We ran r2SCAN on tetragonal Rb3Hg2Cl2F5 (I4/mmm, tetragonal) and found that its electron DOS mass mde is 0.50 mₑ, its Nc at 300 K is 8.8e+18 cm⁻³, its energy offset of the second conduction band from the first is 1.37 eV, its hole mass is 2.7 mₑ, its density-of-states mass md* for holes is 5.3 mₑ and its effective density of states in the valence band at 300 K is 3e+20 cm⁻³.
When TeS2 (R-3m) is calculated with r2SCAN+rVV10, the electron DOS mass mde is 0.22 mₑ, the Nc at 300 K is 2.6e+18 cm⁻³, the energy offset of the second conduction band from the first is 0.97 eV, the hole mass is 0.65 mₑ, the density-of-states mass md* for holes is 4.1 mₑ and the effective density of states in the valence band at 300 K is 2.1e+20 cm⁻³.
We ran r2SCAN+rVV10 on rhombohedral Rb4BeAs2 (R-3m, rhombohedral) and found that its electron DOS mass mde is 0.29 mₑ, its Nc at 300 K is 3.9e+18 cm⁻³, its energy offset of the second conduction band from the first is 1.69 eV, its hole mass is 2.7 mₑ, its density-of-states mass md* for holes is 5.7 mₑ and its effective density of states in the valence band at 300 K is 3.4e+20 cm⁻³.
We ran r2SCAN on monoclinic CsErP2O7 (P21/c, monoclinic) and found that its electron DOS mass mde is 0.50 mₑ, its Nc at 300 K is 8.9e+18 cm⁻³, its energy offset of the second conduction band from the first is 0.97 eV, its hole mass is 13 mₑ, its density-of-states mass md* for holes is 11 mₑ and its effective density of states in the valence band at 300 K is 8.9e+20 cm⁻³.
When tetragonal CuGaSnS4 (I-4, tetragonal) is calculated with r2SCAN, the electron DOS mass mde is 0.24 mₑ, the Nc at 300 K is 3e+18 cm⁻³, the energy offset of the second conduction band from the first is 1.32 eV, the hole mass is 1.3 mₑ, the density-of-states mass md* for holes is 3.2 mₑ and the effective density of states in the valence band at 300 K is 1.4e+20 cm⁻³.
When tetragonal Sr8As5I (I-4, tetragonal) is calculated with r2SCAN+rVV10, the electron DOS mass mde is 3.9 mₑ, the Nc at 300 K is 1.9e+20 cm⁻³, the energy offset of the second conduction band from the first is 0.01 eV, the hole mass is 0.84 mₑ, the density-of-states mass md* for holes is 1.3 mₑ and the effective density of states in the valence band at 300 K is 3.9e+19 cm⁻³.
We ran r2SCAN+U on monoclinic Bi4Al7CrO18 (P2, monoclinic) and found that its electron DOS mass mde is 0.49 mₑ, its Nc at 300 K is 8.7e+18 cm⁻³, its energy offset of the next same-spin conduction band is 0.81 eV, its spin splitting between the conduction band edges is 0.02 eV, its hole mass is 8.0 mₑ and its density-of-states mass md* for holes is 4.3 mₑ.
When AgMgAlF6 (P-31c) is calculated with r2SCAN, the electron DOS mass mde is 0.60 mₑ, the Nc at 300 K is 1.2e+19 cm⁻³, the energy offset of the second conduction band from the first is 1.09 eV, the hole mass is 6.1 mₑ, the density-of-states mass md* for holes is 25 mₑ and the effective density of states in the valence band at 300 K is 3.1e+21 cm⁻³.
We ran r2SCAN+U+rVV10 on orthorhombic Rb2MnBr2Cl2 (Immm, orthorhombic) and found that its electron DOS mass mde is 0.79 mₑ, its Nc at 300 K is 1.8e+19 cm⁻³, its energy offset of the next same-spin conduction band is 0.40 eV, its hole mass is 1.6 mₑ, its density-of-states mass md* for holes is 3.9 mₑ and its effective density of states in the valence band at 300 K is 2e+20 cm⁻³.
We ran r2SCAN on monoclinic Ba2YAg5S6 (C2/m, monoclinic) and found that its electron DOS mass mde is 0.65 mₑ, its Nc at 300 K is 1.3e+19 cm⁻³, its energy offset of the second conduction band from the first is 0.64 eV, its hole mass is 1.1 mₑ, its density-of-states mass md* for holes is 1.1 mₑ and its effective density of states in the valence band at 300 K is 3.1e+19 cm⁻³.
When tetragonal Sr4BiSbO (I4mm, tetragonal) is calculated with r2SCAN+rVV10, the electron DOS mass mde is 0.31 mₑ, the Nc at 300 K is 4.3e+18 cm⁻³, the energy offset of the second conduction band from the first is 0.30 eV, the hole mass is 0.42 mₑ, the density-of-states mass md* for holes is 0.98 mₑ and the effective density of states in the valence band at 300 K is 2.4e+19 cm⁻³.
We ran r2SCAN+rVV10 on monoclinic CsRbAgCl3 (P21/m, monoclinic) and found that its electron DOS mass mde is 0.78 mₑ, its Nc at 300 K is 1.7e+19 cm⁻³, its energy offset of the second conduction band from the first is 1.58 eV, its hole mass is 5.3 mₑ, its density-of-states mass md* for holes is 9.1 mₑ and its effective density of states in the valence band at 300 K is 6.9e+20 cm⁻³.
We ran r2SCAN+U+rVV10 on tetragonal Tl2NiCl5 (P4/mmm, tetragonal) and found that its electron DOS mass mde is 4.9 mₑ, its Nc at 300 K is 2.8e+20 cm⁻³, its energy offset of the next same-spin conduction band is 1.65 eV, its hole mass is 1.5 mₑ, its density-of-states mass md* for holes is 4.5 mₑ and its effective density of states in the valence band at 300 K is 2.4e+20 cm⁻³.
We ran r2SCAN+rVV10 on rhombohedral CsCuCl2 (R-3m, rhombohedral) and found that its electron DOS mass mde is 0.69 mₑ, its Nc at 300 K is 1.4e+19 cm⁻³, its energy offset of the second conduction band from the first is 2.76 eV, its hole mass is 13 mₑ, its density-of-states mass md* for holes is 21 mₑ and its effective density of states in the valence band at 300 K is 2.4e+21 cm⁻³.
When rhombohedral MnPSe3 (R-3, rhombohedral) is calculated with r2SCAN+rVV10, the electron DOS mass mde is 4.2 mₑ, the Nc at 300 K is 2.2e+20 cm⁻³, the energy offset of the next same-spin conduction band is 0.36 eV, the hole mass is 2.3 mₑ, the density-of-states mass md* for holes is 7.3 mₑ and the effective density of states in the valence band at 300 K is 5e+20 cm⁻³.
When cubic NaAg3HfSe4 (P-43m, cubic) is calculated with r2SCAN+rVV10, the electron DOS mass mde is 0.29 mₑ, the Nc at 300 K is 3.8e+18 cm⁻³, the energy offset of the second conduction band from the first is 1.10 eV, the hole mass is 0.78 mₑ, the density-of-states mass md* for holes is 1.9 mₑ and the effective density of states in the valence band at 300 K is 6.3e+19 cm⁻³.
When orthorhombic GeB2S4 (Cccm, orthorhombic) is calculated with r2SCAN, the electron DOS mass mde is 1.4 mₑ, the Nc at 300 K is 4e+19 cm⁻³, the energy offset of the second conduction band from the first is 0.06 eV, the hole mass is 0.59 mₑ, the density-of-states mass md* for holes is 1.6 mₑ and the effective density of states in the valence band at 300 K is 5.3e+19 cm⁻³.
We ran r2SCAN on cubic perovskite CsCaF3 and found that its electron DOS mass mde is 0.46 mₑ, its Nc at 300 K is 7.7e+18 cm⁻³, its energy offset of the second conduction band from the first is 0.75 eV, its hole mass is 7.0 mₑ, its density-of-states mass md* for holes is 25 mₑ and its effective density of states in the valence band at 300 K is 3.1e+21 cm⁻³.
When monoclinic Ag3UI2Cl6 (C2/m, monoclinic) is calculated with r2SCAN+U, the electron DOS mass mde is 12 mₑ, the Nc at 300 K is 1.1e+21 cm⁻³, the energy offset of the next same-spin conduction band is 0.00 eV, the spin splitting between the conduction band edges is 0.50 eV, the hole mass is 1.6 mₑ and the density-of-states mass md* for holes is 1.5 mₑ.
We ran r2SCAN on IrSbAs (P21/c) and found that its electron DOS mass mde is 1.2 mₑ, its Nc at 300 K is 3.1e+19 cm⁻³, its energy offset of the second conduction band from the first is 0.00 eV, its hole mass is 0.39 mₑ, its density-of-states mass md* for holes is 1.3 mₑ and its effective density of states in the valence band at 300 K is 3.7e+19 cm⁻³.
When triclinic GeClF (P1, triclinic) is calculated with r2SCAN+rVV10, the electron DOS mass mde is 5.4 mₑ, the Nc at 300 K is 3.2e+20 cm⁻³, the energy offset of the second conduction band from the first is 0.21 eV, the hole mass is 2.5 mₑ, the density-of-states mass md* for holes is 6.1 mₑ and the effective density of states in the valence band at 300 K is 3.8e+20 cm⁻³.
When BaSr2WO6 (P21/c) is calculated with r2SCAN, the electron DOS mass mde is 0.97 mₑ, the Nc at 300 K is 2.4e+19 cm⁻³, the energy offset of the second conduction band from the first is 0.21 eV, the hole mass is 4.8 mₑ, the density-of-states mass md* for holes is 7.4 mₑ and the effective density of states in the valence band at 300 K is 5e+20 cm⁻³.
We ran r2SCAN+rVV10 on Sm3CBr5 (P-1) and found that its electron DOS mass mde is 3.2 mₑ, its Nc at 300 K is 1.4e+20 cm⁻³, its energy offset of the second conduction band from the first is 0.55 eV, its hole mass is 0.98 mₑ, its density-of-states mass md* for holes is 1.7 mₑ and its effective density of states in the valence band at 300 K is 5.3e+19 cm⁻³.
When LiYCr2O8 (I-4m2) is calculated with r2SCAN, the electron DOS mass mde is 1.2 mₑ, the Nc at 300 K is 3.4e+19 cm⁻³, the energy offset of the second conduction band from the first is 0.41 eV, the hole mass is 4.8 mₑ, the density-of-states mass md* for holes is 5.7 mₑ and the effective density of states in the valence band at 300 K is 3.4e+20 cm⁻³.
We ran r2SCAN on trigonal YMg2MnH8 (P-3m1, trigonal) and found that its electron DOS mass mde is 1.1 mₑ, its Nc at 300 K is 3e+19 cm⁻³, its energy offset of the second conduction band from the first is 0.00 eV, its hole mass is 2.9 mₑ, its density-of-states mass md* for holes is 11 mₑ and its effective density of states in the valence band at 300 K is 9.7e+20 cm⁻³.
When monoclinic Sr2In2O5 (C2/m, monoclinic) is calculated with r2SCAN, the electron DOS mass mde is 0.29 mₑ, the Nc at 300 K is 4e+18 cm⁻³, the energy offset of the second conduction band from the first is 3.56 eV, the hole mass is 1.8 mₑ, the density-of-states mass md* for holes is 4.6 mₑ and the effective density of states in the valence band at 300 K is 2.5e+20 cm⁻³.
When trigonal PbMnBr6 (P-31m, trigonal) is calculated with r2SCAN+U+rVV10, the electron DOS mass mde is 10 mₑ, the Nc at 300 K is 7.9e+20 cm⁻³, the energy offset of the next same-spin conduction band is 0.00 eV, the spin splitting between the conduction band edges is 2.17 eV, the hole mass is 1.0 mₑ and the density-of-states mass md* for holes is 1.4 mₑ.
When orthorhombic AcSeCl (Pnma, orthorhombic) is calculated with r2SCAN+rVV10, the electron DOS mass mde is 0.51 mₑ, the Nc at 300 K is 9.1e+18 cm⁻³, the energy offset of the second conduction band from the first is 0.95 eV, the hole mass is 1.0 mₑ, the density-of-states mass md* for holes is 1.3 mₑ and the effective density of states in the valence band at 300 K is 3.5e+19 cm⁻³.
We ran r2SCAN+rVV10 on Cs3La3HfS8 (R-3m) and found that its electron DOS mass mde is 0.66 mₑ, its Nc at 300 K is 1.3e+19 cm⁻³, its energy offset of the second conduction band from the first is 0.43 eV, its hole mass is 2.0 mₑ, its density-of-states mass md* for holes is 4.4 mₑ and its effective density of states in the valence band at 300 K is 2.3e+20 cm⁻³.
We ran r2SCAN+rVV10 on orthorhombic ZnSnSbP (I212121, orthorhombic) and found that its electron DOS mass mde is 0.058 mₑ, its Nc at 300 K is 3.5e+17 cm⁻³, its energy offset of the second conduction band from the first is 0.66 eV, its hole mass is 0.22 mₑ, its density-of-states mass md* for holes is 0.28 mₑ and its effective density of states in the valence band at 300 K is 3.8e+18 cm⁻³.
We ran r2SCAN+rVV10 on C20H31N8O11V3Zn2 (P1) and found that its electron DOS mass mde is 8.8 mₑ, its Nc at 300 K is 6.6e+20 cm⁻³, its energy offset of the second conduction band from the first is 0.36 eV, its hole mass is 12 mₑ, its density-of-states mass md* for holes is 9.2 mₑ and its effective density of states in the valence band at 300 K is 7e+20 cm⁻³.
We ran r2SCAN on tetragonal Sm3Si6N11 (P4bm, tetragonal) and found that its electron DOS mass mde is 4.1 mₑ, its Nc at 300 K is 2.1e+20 cm⁻³, its energy offset of the second conduction band from the first is 0.00 eV, its hole mass is 1.6 mₑ, its density-of-states mass md* for holes is 1.7 mₑ and its effective density of states in the valence band at 300 K is 5.5e+19 cm⁻³.